DFT results

| compound | system | method | remark | thermodynamic energy threshold E_thr at 0 K [eV] |
|---|---|---|---|---|
| gas-phase dissociative electron attachment e⁻ + BCl2(acac) → BCl(acac)⁻ + Cl | acac: acetylacetonato | PBE0-D3(BJ)//ωB97X-D3(BJ) | not checked against measurements | 3.11 |